According to r2SCAN+rVV10, the reaction Al-O + NH3 → Al-NH2 + H-O of one molecule with one Al-O bond in HfAl2O5 with an amorphous structure (at one 1.83 Å bond picked for a low transition state and for a low product, with the attacked Al bonded to 4 O, and the leaving O to 2 Al and 1 Hf at angles of 109° and 132° to the bond, in the product) (remark: a learned potential made the glass; other bonds change too) has a d(Al–O) between the attacked and leaving atoms of 2.39 Å, a d(Al–N) between the attacked atom and the N from the molecule of 1.90 Å, a N–H distance (N from the molecule, H the transferred atom) of 3.34 Å and a distance between the leaving O and the transferred H of 1.02 Å.

At the r2SCAN+rVV10 level, the reaction Al-O + H2O → Al-OH + H-O of one molecule with one Al-O bond in Al2SiO5 with an amorphous structure (in the pre-reactive complex formed at one typical 1.8 Å bond, where the Al to be attacked has 4 O neighbours in the host and the leaving O binds 3 Al at 123° and 127° to that bond) (remark: a learned potential made the glass; other bonds change too) shows a d(Al–O) between the attacked and leaving atoms of 1.77 Å, a d(Al–O) between the attacked atom and the O from the molecule of 2.16 Å, an O–H distance (O from the molecule, H the transferred atom) of 1.09 Å and a distance between the leaving O and the transferred H of 3.27 Å.

According to r2SCAN+rVV10, the reaction Al-O + H2O → Al-OH + H-O of one molecule with one Al-O bond in MgAl2O4 with an amorphous structure (state: product, site: one 1.83 Å bond selected for low TS energy, attacked Al neighbours: 4 O, leaving O neighbours: 3 Al, angles to the bond at O: 112°, 131°) (remark: a learned potential made the glass; other bonds change too) has a d(Al–O) between the attacked and leaving atoms of 3.13 Å, a d(Al–O) between the attacked atom and the O from the molecule of 1.98 Å, an O–H distance (O from the molecule, H the transferred atom) of 1.47 Å and a distance between the leaving O and the transferred H of 1.00 Å.

According to r2SCAN+rVV10, the reaction Al-O + CH3OH → Al-OCH3 + H-O of one molecule with one Al-O bond in amorphous Al2O3 (at one 1.81 Å bond picked as typical, with the attacked Al bonded to 4 O, and the leaving O to 4 Al at angles of 105°, 106° and 109° to the bond, with the molecule beside it, before it reacts) (remark: a learned potential made the glass; other bonds change too) has a d(Al–O) between the attacked and leaving atoms of 1.87 Å, a d(Al–O) between the attacked atom and the O from the molecule of 2.77 Å, an O–H distance (O from the molecule, H the transferred atom) of 0.99 Å and a distance between the leaving O and the transferred H of 4.43 Å.

At the r2SCAN+rVV10 level, the reaction Al-O + NH3 → Al-NH2 + H-O of one molecule with one Al-O bond in Zr2Al2O7 with an amorphous structure (at one 1.96 Å bond picked as typical, with the attacked Al bonded to 5 O, and the leaving O to 1 Al and 2 Zr at angles of 102° and 139° to the bond, with the molecule beside it, before it reacts) (remark: a learned potential made the glass; other bonds change too) shows a d(Al–O) between the attacked and leaving atoms of 2.11 Å, a d(Al–N) between the attacked atom and the N from the molecule of 2.21 Å, a N–H distance (N from the molecule, H the transferred atom) of 1.02 Å and a distance between the leaving O and the transferred H of 1.89 Å.